Simulation summary

crystal	system	functional	remark	result
amorphous Si₃N₄ with 4.3×10¹⁴ cm⁻² NH₂ and 4.3×10¹⁴ cm⁻² NH	reaction N-H* + HfCl4 → N-HfCl3* + HCl at a full inhibitor layer of trichloro(propyl)silane (bound by Si(nPr)Cl3 + H* → SiC3H7Cl2* + HCl; 2.6 per nm²), supercell area 1.16 nm², p_gas = 10 Pa	transition-state theory on r2SCAN+rVV10	not checked against measurements; an unconfirmed saddle; its edge-sharing tetrahedra may be unusually reactive; one patch of a glass that a learned potential made; the slab has a lower form; with estimated vibrations	log10 of the net rate per site in s⁻¹ at 150 °C, ignoring competing reactions -18.0; log10 of the net rate per site in s⁻¹ at 250 °C, ignoring competing reactions -14.9; log10 of the net rate per site in s⁻¹ at 350 °C, ignoring competing reactions -12.8
clean Ru(0001) surface	reaction Ru(dmbd)(CO)3 → C9H9O3Ru* + H* (by C-H scission; Ru(dmbd)(CO)3 = tricarbonyl(2,3-dimethylbutadiene)ruthenium) at a full inhibitor layer of aniline (bound by aniline → C6H6N* + ½ H2; 1.9 per nm²), supercell area 1.57 nm², p_gas = 10 Pa	transition-state theory on r2SCAN+rVV10	not checked against measurements; an unconfirmed saddle; other bonds change too; with estimated vibrations	log10 of the net rate per site in s⁻¹ at 150 °C, ignoring competing reactions 4.2; log10 of the net rate per site in s⁻¹ at 250 °C, ignoring competing reactions 4.1; log10 of the net rate per site in s⁻¹ at 350 °C, ignoring competing reactions 4.1
bare Cu(111)	reaction triazole → C2H2N3* + H* (by N-H scission; triazole = 1,2,4-triazole), 0.88 nm² cell, gas at 10 Pa	transition-state theory on r2SCAN+rVV10	this method missed its lab check on sticking probabilities; assumes that the H is carried off	log10 of the net rate per site in s⁻¹ at 150 °C, ignoring competing reactions 1.7; log10 of the net rate per site in s⁻¹ at 250 °C, ignoring competing reactions 1.5; log10 of the net rate per site in s⁻¹ at 350 °C, ignoring competing reactions 1.4; log10 of the net rate per site in s⁻¹ at 450 °C, ignoring competing reactions 1.4
amorphous SiO2 with 4.1 OH per nm²	reaction Mo(CO)6 → Mo(CO)5* + CO at a full inhibitor layer of (dimethylamino)trimethylsilane (bound by SiMe3(NMe2) + H* → SiC3H9* + C2H7N; 2.8 per nm²), less one molecule per cell,, 1.45 nm² cell, gas at 10 Pa	transition-state theory on rev-vdW-DF2//r2SCAN+rVV10	not checked against measurements; one patch of a glass that a learned potential made; the slab has a lower form; with estimated vibrations	log10 of the net rate per site in s⁻¹ at 150 °C, ignoring competing reactions -12.0; log10 of the net rate per site in s⁻¹ at 250 °C, ignoring competing reactions -9.6; log10 of the net rate per site in s⁻¹ at 350 °C, ignoring competing reactions -8.0
clean TiN(100)	reaction RuO4 → RuO4* (between the inhibitors) at a full inhibitor layer of acetylacetone (enol) (bound by Hacac → C5H7O2* + ½ H2; 3.4 per nm²), supercell area 1.78 nm², p_gas = 10 Pa	transition-state theory on rev-vdW-DF2//r2SCAN+rVV10	not checked against measurements; each molecule is taken to wait as the bound ion; from a constrained structure, not a true saddle; its electronic state is in doubt; other bonds change too; the adsorbed precursor is ionized, so this holds only at about one per cell; the top may be a constrained point on the way into the layer; with estimated vibrations	log10 of the net rate per site in s⁻¹ at 150 °C, ignoring competing reactions -1.5; log10 of the net rate per site in s⁻¹ at 250 °C, ignoring competing reactions 1.0; log10 of the net rate per site in s⁻¹ at 350 °C, ignoring competing reactions 1.8
clean W(110) surface	reaction [C4H10O3P]H* + HfCp(NMe2)3 → [C4H10O3P]Hf(C5H5)(NMe2)2* + HNMe2 (HfCp(NMe2)3 = (cyclopentadienyl)tris(dimethylamido)hafnium) at a full inhibitor layer of butylphosphonic acid (bound by BuPO3H2 → PC4H10O3* + ½ H2; 5.4 per nm²), supercell area 1.48 nm², p_gas = 10 Pa	transition-state theory on rev-vdW-DF2//r2SCAN+rVV10	not checked against measurements; from a constrained structure, not a true saddle; the final products' energy is unknown; with estimated vibrations	log10 of the net rate per site in s⁻¹ at 150 °C, ignoring competing reactions -75.4; log10 of the net rate per site in s⁻¹ at 250 °C, ignoring competing reactions -62.3; log10 of the net rate per site in s⁻¹ at 350 °C, ignoring competing reactions -53.4
bare Mo(110)	reaction MoO2Cl2 → MoO2Cl* + Cl* at a full inhibitor layer of phenol (bound by phenol → C6H5O* + ½ H2; 2.6 per nm²), 1.54 nm² cell, gas at 10 Pa	transition-state theory on rev-vdW-DF2//r2SCAN+rVV10	not checked against measurements; from a constrained structure, not a true saddle; the product can fall back, so it assumes a further step that takes 1 s; with estimated vibrations	log10 of the net rate per site in s⁻¹ at 250 °C, ignoring competing reactions -13.6; log10 of the net rate per site in s⁻¹ at 400 °C, ignoring competing reactions -13.8; log10 of the net rate per site in s⁻¹ at 550 °C, ignoring competing reactions -13.8
amorphous Al2O3 with 7.2 OH per nm²	reaction [C6H13S]* + Mo(CO)6 → [C6H13S]Mo(CO)5* + CO at a full inhibitor layer of hexanethiol (bound by HexSH + OH* → C6H13S* + H2O; 4.5 per nm²), 1.11 nm² cell, gas at 10 Pa	transition-state theory on r2SCAN+rVV10	not checked against measurements; from a constrained structure, not a true saddle; one patch of a glass that a learned potential made; the slab has a lower form; with estimated vibrations	log10 of the net rate per site in s⁻¹ at 150 °C, ignoring competing reactions -30.5; log10 of the net rate per site in s⁻¹ at 250 °C, ignoring competing reactions -24.8; log10 of the net rate per site in s⁻¹ at 350 °C, ignoring competing reactions -20.8